Computed values

4H-SiC, Zn_C, 4H, hexagonal C site, charge state -1, 1 unpaired electron by DFT-PBEsol (remark: rough, as its electronic state depends on the k-points; sensitive to a small gap between the defect's levels) → minimum principal value of the onsite force-constant tensor Φii of the zinc atom 16.3 eV/Å², on-site IFC of Zn (intermediate axis) 21.0 eV/Å², largest eigenvalue of the on-site force-constant matrix of Zn 21.2 eV/Å²
H loss from CH2CHCHC* to give CHCHCHC* and H* on the Si-terminated (10-11) facet of hexagonal-phase MoSi2 by harmonic transition-state theory on r2SCAN+rVV10//rev-vdW-DF2 (remark: the same calculation in rev-vdW-DF2 missed its lab check on barriers; the barrier may be too low, as DFT didn't follow the whole path) → log10 of the forward rate constant in s⁻¹ at 200 °C 4.1, log10 of the forward rate constant in s⁻¹ at 300 °C 5.7, log10 of the forward rate constant in s⁻¹ at 400 °C 6.7, log₁₀(k_−1/s⁻¹), reverse step, per site with θ = 1 for each reacting adsorbate, T = 300 °C 3.6
CH3NC(CH3)NCH2 adsorbed on Co(0001) by r2SCAN+rVV10//rev-vdW-DF2 (remark: the same calculation in rev-vdW-DF2 missed its lab check) → Ead (negative = bound) -2.63 eV, formation energy w.r.t. CH4(g) + NH3(g) + H2(g) 4.29 eV
the aqueous cleavage of the Si-Ge bond of SiH2(GeH3)-GeH3 (a cluster model of SiGe) by two HF, 3 further explicit waters, etchant at 1 mol/L, its parts already together, direct path with no adduct by ωB97M-V/SMD//B3LYP-D4 (remark: this method missed its lab check; the change with temperature is unreliable; ωB97M-V's barriers for Ge and SiGe are far above those from measured etch rates) → Δ‡G at 80 °C (greatest increase from the reactants or any preceding local minimum) 116.0 kJ mol⁻¹, log10(k_Eyring/s⁻¹) per bond at 80 °C with 1 mol/L pre-associated etchant -4.3
the gas-phase dissociation GaMe(hfac) → GaMe + hfac, hfac: hexafluoroacetylacetonato by ωB97M-V//ωB97X-D3(BJ) (remark: not checked against measurements) → bond dissociation energy D_0 3.24 eV
the reaction Mo(C6H6)(CO)3(g) + 3/4 CH3CH2OH(g) → Mo(s) + 5/4 C6H6(g) + 3/4 CH3CHO(g) + 3/2 CO2(g) by ωB97M(2) with measured sublimation enthalpies (remark: the same calculation in ωB97M-V missed its lab check) → enthalpy of reaction at 298 K -0.81 eV
(3-dimethylaminopropyl)dimethylindium adsorbed on bare amorphous InGaZnO4, coverage 0.86 per nm², reacted: split into InC6H15N (on O) and CH3 (on In), 1 In-C bond opened by HSE06-D3//r2SCAN+rVV10 (remark: not checked against measurements; one small patch, and a learned potential made the glass; other products may be lower) → energy of reactive adsorption from the gas phase, negative for exothermic adsorption -2.67 eV
GaP, Sb_Ga, 1E20 defects/cc, defect charge +2, free-carrier scattering off by PBEsol (partly with r2SCAN force constants) + T-matrix and Boltzmann transport (remark: the same calculation in r2SCAN missed its lab check on dopants that give free carriers; the defect's scattering is probably a little low) → phononic thermal conductivity kph at 200 K 78.1 W m⁻¹ K⁻¹, phononic thermal conductivity kph at 400 K 41.0 W m⁻¹ K⁻¹, phononic thermal conductivity kph at 600 K 27.6 W m⁻¹ K⁻¹
lanthanum-doped ZrO2, monoclinic P21/c polymorph, 6.25% cation-site substitution, 1.56% of O sites vacant as compensation, epitaxial constraint: polar phase (001), biaxial strain +2%, orientation of lowest energy for this phase, 1 SQS, Zr30La2O63 by r2SCAN+rVV10 → density 5.816 g/cm^3, effective frequency of the polar phonons 330 1/cm
gaseous ZrCpMe3, name: (cyclopentadienyl)trimethylzirconium by ωB97M-V//ωB97X-D3(BJ) → proportion of C 2p character in the vertically ionised molecular orbital 82 %, proportion of Zr 4d character in the vertically ionised molecular orbital 10 %, root-mean-square (RMS) radius of the orbital from which the electron is removed in vertical ionization 2.3 angstrom
interstitial C in the subsurface of Si-terminated PtSi(011), axes b < a < c, 1.3 C atoms/nm², most stable site up to 2.37 Å deep by RPBE on rescaled rev-vdW-DF2 geometries (remark: the same calculation in rev-vdW-DF2 missed its lab check on pure metals; a host atom moved far off its site) → absorption energy E_abs (C from gaseous CH4 minus 2 H2, negative values exothermic) 4.31 eV, relative energy vs. surface C 0.73 eV
gas-phase reaction SiH3(NMe2) → SiH2 + HNMe2 by transition-state theory on PBE0-D3(BJ) (remark: not checked against measurements; the saddle lies below the separated products) → log10 of the first-order rate coefficient at the high-pressure limit, in s⁻¹, at 200 °C -15.6, log10 of the first-order rate coefficient at the high-pressure limit, in s⁻¹, at 300 °C -10.5, log10 of the first-order rate coefficient at the high-pressure limit, in s⁻¹, at 400 °C -7.0
pristine monoclinic HfO2(-111), surface O atom (bonded to 3 Hf, and to Hf of the adsorbate; 0.5 Å below the adsorbate-free surface's top heavy atom; one of 2 alike) beside the adsorbed product of the step Hf(NMe2)4 → Hf(NMe2)3* + NMe2*, surface coverage 0.76 nm⁻² by PBEsol ΔSCF on r2SCAN+rVV10 geometries (remark: its lab check passed, but had no case like this; the product may have lower forms) → O 1s binding energy (referenced to the vacuum level of the adsorbate-free surface, calibrated to one measured line) 535.64 eV, XPS chemical shift of O 1s from the substrate component -0.01 eV
non-crystalline In–Ga–Zn oxide with [In]:[Ga]:[Zn] = 1:3:2, O atom (bonded to 2 In, 1 Ga and 1 Zn; 2.54 Å from the defect) at interstitial H (charge +1; as a hydroxyl; nearest metals Ga at 2.5 Å, Zn at 2.6 Å, Zn at 2.6 Å, Zn at 2.7 Å and Zn at 2.7 Å) by HSE06 on r2SCAN geometries (remark: such values missed their lab check; a learned potential made the glass) → C_Q (e²qQ/h) of ¹⁷O -3.26 MHz
bare (110)-oriented tungsten surface, C atom (bonded to 3 H and Si; one of 2 alike) of intact adsorbed SiMe2(NMe2)2, surface coverage 0.88 nm⁻² by r2SCAN ΔSCF on r2SCAN+rVV10 geometries (remark: its lab check passed, but had no case like this; at best metastable, as a reacted form is lower) → carbon 1s electron binding energy below the Fermi level after calibration against a single experimental peak 284.63 eV
the gas-phase oxidative addition Rh(acac) + CH4 → RhH(acac)(CH3), acac: acetylacetonate by transition-state theory with Eckart tunneling on ωB97M-V//ωB97X-D3(BJ) (remark: this method missed its lab check on rates; a ground state's spin is unsure; needs a change of spin, so may be far slower; overstated, as the saddle lies below the reactants; may be far slower at low pressure) → common logarithm of the limiting high-pressure reaction probability per collision via the singlet route at 100 °C -3.3, common logarithm of the limiting high-pressure reaction probability per collision via the singlet route at 200 °C -3.5, common logarithm of the limiting high-pressure reaction probability per collision via the singlet route at 300 °C -3.6, common logarithm of the limiting high-pressure reaction probability per collision via the singlet route at 400 °C -3.7